DFT results

DD-r2SCANH with spin-orbit coupling gives SrAlO(BO3) [Pccn, orthorhombic] a smallest vertical gap relative to the band gap Eg, both from DD-r2SCANH of 0.02 eV.
DD-r2SCANH with spin-orbit coupling predicts that TiOBr2 [C2/m] has a smallest vertical gap relative to the band gap Eg, both from DD-r2SCANH of 0.00 eV.
DD-r2SCANH with spin-orbit coupling predicts that BaSbO2Cl [Cmcm, orthorhombic] has a smallest vertical gap relative to the band gap Eg, both from DD-r2SCANH of 0.02 eV.
DD-r2SCANH with spin-orbit coupling gives ordered Hf0.5Zr0.5O2 [P-4m2, tetragonal] a smallest vertical gap relative to the band gap Eg, both from DD-r2SCANH of 0.08 eV.
DD-r2SCANH with spin-orbit coupling gives KAlMo2O8 [P-3m1, trigonal] a smallest vertical gap relative to the band gap Eg, both from DD-r2SCANH of 0.00 eV.
DD-r2SCANH gives CrVO4-type AlPO4 a smallest vertical gap relative to the band gap Eg, both from DD-r2SCANH of 0.10 eV.
DD-r2SCANH with spin-orbit coupling gives LiI·H2O [Cmcm, orthorhombic] a smallest vertical gap relative to the band gap Eg, both from DD-r2SCANH of 0.00 eV.
DD-r2SCANH gives sapphire (Al2O3) a smallest vertical gap relative to the band gap Eg, both from DD-r2SCANH of 0.00 eV.
DD-r2SCANH with spin-orbit coupling gives TlBiO2 [C2/c, monoclinic] a smallest vertical gap relative to the band gap Eg, both from DD-r2SCANH of 1.01 eV.
DD-r2SCANH with spin-orbit coupling gives Th(HPO3)2 [P-3m1] a smallest vertical gap relative to the band gap Eg, both from DD-r2SCANH of 0.00 eV.
DD-r2SCANH with spin-orbit coupling predicts that CsY2CuO4 [P-6m2, hexagonal] has a smallest vertical gap relative to the band gap Eg, both from DD-r2SCANH of 0.19 eV.
DD-r2SCANH with spin-orbit coupling gives CsGaS2-mC16 a smallest vertical gap relative to the band gap Eg, both from DD-r2SCANH of 0.02 eV.
DD-r2SCANH with spin-orbit coupling gives spinel CdAl2O4 [Fd-3m] a smallest vertical gap relative to the band gap Eg, both from DD-r2SCANH of 0.00 eV.
DD-r2SCANH with spin-orbit coupling predicts that BaWS4 [I-4, tetragonal] has a smallest vertical gap relative to the band gap Eg, both from DD-r2SCANH of 0.34 eV.
DD-r2SCANH with spin-orbit coupling gives RbBr2F [P4/nmm] a smallest vertical gap relative to the band gap Eg, both from DD-r2SCANH of 0.00 eV.
DD-r2SCANH with spin-orbit coupling gives Tl3VSe4 [I-43m, cubic] a smallest vertical gap relative to the band gap Eg, both from DD-r2SCANH of 0.00 eV.
DD-r2SCANH with spin-orbit coupling gives MgMoO4·H2O [C2/c, monoclinic] a smallest vertical gap relative to the band gap Eg, both from DD-r2SCANH of 0.01 eV.
DD-r2SCANH with spin-orbit coupling gives CsAlTiO4 [F-43m, cubic] a smallest vertical gap relative to the band gap Eg, both from DD-r2SCANH of 0.00 eV.
DD-r2SCANH with spin-orbit coupling gives ordered Mg0.2Cd0.8Cl2 [R-3m, rhombohedral] a smallest vertical gap relative to the band gap Eg, both from DD-r2SCANH of 0.00 eV.
DD-r2SCANH with spin-orbit coupling predicts that CaCu2S2 [P-3m1, trigonal] has a smallest vertical gap relative to the band gap Eg, both from DD-r2SCANH of 0.00 eV.
DD-r2SCANH with spin-orbit coupling predicts that RbAgCl2 [R-3m, rhombohedral] has a smallest vertical gap relative to the band gap Eg, both from DD-r2SCANH of 0.33 eV.
DD-r2SCANH with spin-orbit coupling gives LiSnP3O9 [P-1, triclinic] a smallest vertical gap relative to the band gap Eg, both from DD-r2SCANH of 0.15 eV.
DD-r2SCANH gives LiSi5BO12 [C2221, orthorhombic] a smallest vertical gap relative to the band gap Eg, both from DD-r2SCANH of 0.00 eV.
DD-r2SCANH with spin-orbit coupling predicts that BaZr(BO3)2 [R-3, rhombohedral] has a smallest vertical gap relative to the band gap Eg, both from DD-r2SCANH of 0.00 eV.